With r²SCAN, we obtain for isoferroplatinum (FePt$_3$) (under biaxial strain of -0.8% in the (001) plane) (remark: not the ground state) an electronic DOS in a window of about ±0.2 eV centered on the Fermi energy of 0.715 states/eV per atom, a mean magnitude of the group velocity on the Fermi surface of 4.301 10⁵ m/s, a spin polarization near E$_F$ of -24.85 %, a maximum local spin moment of 3.567 Bohr magnetons, a strain energy per atom of 1.513 meV per atom and a mean biaxial stress (tension positive) of -2.253 GPa. When unstrained FePt3 (Cu3Au type, Pm-3m) is measured, the ordered moment is 3.3 μB (for Fe, atomically ordered, neutron diffraction). With r2SCAN+rVV10, we obtain for SnWS$_2$Te$_2$ (space group P3m1) (remark: doubtful) an electronic DOS in a window of about ±0.2 eV centered on the Fermi energy of 0.411 states/eV per atom. Calculations on Zr$_2$NbMoC$_3$ (space group R3m) (using the Ta$_2$NbMoC$_3$ cell parameters) with HSE yield an electronic DOS in a window of about ±0.2 eV centered on the Fermi energy of 0.327 states/eV per atom. With HSE, we obtain for AlB2-type MgB2 (space group P6/mmm) an electronic DOS in a window of about ±0.2 eV centered on the Fermi energy of 0.178 states/eV per atom and a mean magnitude of the group velocity on the Fermi surface of 10.40 10⁵ m/s. With HSE12, we obtain for TaZr3Ga2 (space group Fmm2) (remark: doubtful: the average over energy may be far from the value at the Fermi level itself, and can even change the other way) an electronic DOS in a window of about ±0.2 eV centered on the Fermi energy of 0.542 states/eV per atom. With r²SCAN, we obtain for IrNiCuAl$_3$ (space group P4mm) an electronic DOS in a window of about ±0.2 eV centered on the Fermi energy of 0.211 states/eV per atom. With vdW-DF3-opt1, we obtain for WRh$_2$Cu (space group I4/mmm) an electronic DOS in a window of about ±0.2 eV centered on the Fermi energy of 0.457 states/eV per atom and a mean magnitude of the group velocity on the Fermi surface of 5.489 10⁵ m/s. Calculations on WMo$_2$Pt (space group Ama2) with HSE yield an electronic DOS in a window of about ±0.2 eV centered on the Fermi energy of 0.696 states/eV per atom. With r²SCAN, we obtain for RuW3CN3 (space group P-6m2) an electronic DOS in a window of about ±0.2 eV centered on the Fermi energy of 0.511 states/eV per atom. With HSE, we obtain for AlRhH$_6$ (space group R$\bar{3}$m) an electronic DOS in a window of about ±0.2 eV centered on the Fermi energy of 0.084 states/eV per atom. Calculations on Rh$_2$CuGa (space group Fm$\bar{3}$m) (using the Rh$_2$CuSn cell parameters) with TM yield an electronic DOS in a window of about ±0.2 eV centered on the Fermi energy of 1.090 states/eV per atom and a mean magnitude of the group velocity on the Fermi surface of 3.259 10⁵ m/s. With rSCAN, we obtain for Ta2CuAl5 (space group P4/mmm) an electronic DOS in a window of about ±0.2 eV centered on the Fermi energy of 0.485 states/eV per atom. Calculations on Hf$_2$AgNi (space group Amm2) with LDA yield an electronic DOS in a window of about ±0.2 eV centered on the Fermi energy of 1.000 states/eV per atom and a mean magnitude of the group velocity on the Fermi surface of 2.480 10⁵ m/s. With MS-PBEl, we obtain for Sc$_2$O (space group P6$_3$mc) an electronic DOS in a window of about ±0.2 eV centered on the Fermi energy of 0.927 states/eV per atom. Calculations on Co$_3$Ag$_2$Cu$_3$ (space group P3m1) with LDA yield an electronic DOS in a window of about ±0.2 eV centered on the Fermi energy of 0.734 states/eV per atom, a spin polarization near E$_F$ of -54.31 % and a maximum local spin moment of 1.587 Bohr magnetons. Calculations on HfTaMo4 (space group Cmmm) with HSE yield an electronic DOS in a window of about ±0.2 eV centered on the Fermi energy of 0.419 states/eV per atom. With optB88-vdW, we obtain for Ge$_4$Si$_3$C (space group Pm) (-3.6% biaxial strain parallel to (100), zero out-of-plane strain) an electronic DOS in a window of about ±0.2 eV centered on the Fermi energy of 0.146 states/eV per atom. With LDA, we obtain for TiCuAl2 (space group I-4m2) an electronic DOS in a window of about ±0.2 eV centered on the Fermi energy of 0.730 states/eV per atom and a mean magnitude of the group velocity on the Fermi surface of 3.756 10⁵ m/s. With LDA+SOC, we obtain for VTaP$_2$ (space group Imm2) (using the VMoP$_2$ cell parameters) an electronic DOS in a window of about ±0.2 eV centered on the Fermi energy of 0.208 states/eV per atom and a mean magnitude of the group velocity on the Fermi surface of 2.631 10⁵ m/s. Calculations on Mg2Sc6C (space group Fm-3m) (on the lattice of Mg2Sc6O) with GGA-PBEsol yield an electronic DOS in a window of about ±0.2 eV centered on the Fermi energy of 1.321 states/eV per atom. Calculations on MgCo (space group P4/mmm) with LDA yield an electronic DOS in a window of about ±0.2 eV centered on the Fermi energy of 1.548 states/eV per atom, a mean magnitude of the group velocity on the Fermi surface of 2.381 10⁵ m/s, a spin polarization near E$_F$ of -75.79 % and a maximum local spin moment of 1.065 Bohr magnetons. Calculations on Zn$_2$Cu (space group P4/nmm) (under biaxial strain of -3.6% in the (001) plane) with vdW-DF-cx yield an electronic DOS in a window of about ±0.2 eV centered on the Fermi energy of 0.220 states/eV per atom. With r²SCAN, we obtain for ScAgGa (space group P$\bar{6}$m2) (uniaxially strained by -0.75% along [1$\bar{1}$00]) an electronic DOS in a window of about ±0.2 eV centered on the Fermi energy of 0.675 states/eV per atom, a mean magnitude of the group velocity on the Fermi surface of 4.405 10⁵ m/s, a strain energy per atom of 0.502 meV per atom and a uniaxial stress (tension positive) of -1.185 GPa. With GGA-PBEsol, we obtain for corundum vanadium trioxide (space group R$\bar{3}$c) (under biaxial strain of -1% in the (11$\bar{2}$0) plane) an electronic DOS in a window of about ±0.2 eV centered on the Fermi energy of 0.323 states/eV per atom, a spin polarization near E$_F$ of 31.10 %, a maximum local spin moment of 0.854 Bohr magnetons, a strain energy per atom of 2.515 meV per atom and a mean biaxial stress (tension positive) of -4.219 GPa. In the lab, unstrained V2O3 (R-3c) shows an ordered moment of 1.2 μB (for V). Calculations on Zr$_2$Co (space group I4/mcm) with SCAN+rVV10 yield an electronic DOS in a window of about ±0.2 eV centered on the Fermi energy of 1.071 states/eV per atom. With LDA+SOC, we obtain for Cd$_5$SSe$_2$Te$_2$ (space group I4mm) an electronic DOS in a window of about ±0.2 eV centered on the Fermi energy of 0.255 states/eV per atom. Calculations on CdAl4N4Te (space group R3m) with r²SCAN yield an electronic DOS in a window of about ±0.2 eV centered on the Fermi energy of 0.129 states/eV per atom. Calculations on Ti$_2$ZnGa$_3$ (space group R$\bar{3}$m) (using the Zr$_2$ZnGa$_3$ cell parameters) with rev-vdW-DF2 yield an electronic DOS in a window of about ±0.2 eV centered on the Fermi energy of 0.690 states/eV per atom. Calculations on CoPdSi (space group F$\bar{4}$3m) with SCAN yield an electronic DOS in a window of about ±0.2 eV centered on the Fermi energy of 0.504 states/eV per atom and a mean magnitude of the group velocity on the Fermi surface of 5.577 10⁵ m/s. With GGA-PBEsol, we obtain for La$_2$CuAg (space group R3m) an electronic DOS in a window of about ±0.2 eV centered on the Fermi energy of 1.257 states/eV per atom, a mean magnitude of the group velocity on the Fermi surface of 1.889 10⁵ m/s, an elastic constant C$_{11}$ of 46.73 GPa, an elastic constant C$_{12}$ of 46.43 GPa, an elastic constant C$_{13}$ of 48.78 GPa and an elastic constant C$_{33}$ of 63.34 GPa. With r²SCAN, we obtain for Ti2Nb2Ru (space group I4/mmm) an electronic DOS in a window of about ±0.2 eV centered on the Fermi energy of 1.010 states/eV per atom. With optB86b-vdW, we obtain for Ca$_2$ScC$_3$ (space group Immm) (using the Ca$_2$ScO$_3$ cell parameters) an electronic DOS in a window of about ±0.2 eV centered on the Fermi energy of 1.078 states/eV per atom.